Computed values

Rb₄Sb₃Br₃ (#8) by DFT (PBEsol) -> density of states within about 0.2 eV of the Fermi energy 0.432 states/eV per atom